We ran r²SCAN+U on Mn3Li4OF11 in #1 and found that its largest atomic magnetic moment is 3.37 μ_B, its magnetization is 0.00 T and its lowest energy among non-FM spin configurations, referenced to FM is -1 meV per magnetic atom.

We ran r²SCAN+U on W2CoYO8 in #1 (remark: the magnetic order is undecided) and found that its largest atomic magnetic moment is 2.57 μ_B, its magnetization is 0.16 T and its lowest energy among non-FM spin configurations, referenced to FM is 0.0 meV per magnetic atom.

We ran r²SCAN on W3Sn4FeCu24S32 in #121 and found that its largest atomic magnetic moment is 3.22 μ_B, its magnetization is 0.02 T, its spin polarization ratio at the Fermi energy (absolute value) is 71 % and its lowest energy among non-FM spin configurations, referenced to FM is 9 meV per magnetic atom.

When V10Ge3Si3 in Fmm2 is calculated with r²SCAN, the largest atomic magnetic moment is 0.74 μ_B, the magnetization is 0.00 T, the spin polarization ratio at the Fermi energy (absolute value) is 0.00 % and the lowest energy among non-FM spin configurations, referenced to FM is -4 meV per magnetic atom.